First-principles data

crystal & case & functional & remark & difference of the In 3d binding energy from that of gaseous InCl3 (the solid's counted from the valence band maximum of amorphous InGaZnO4, and the gas's from the vacuum level) [eV] \\
\hline
atomistic model 2 of the all-amorphous SiO2-on-InGaZnO4 stack & mean line of the regular In atoms inside the amorphous InGaZnO4 in a stack & r²SCAN ΔSCF on HSE06 geometries & one small model of the interface & -10.19 \\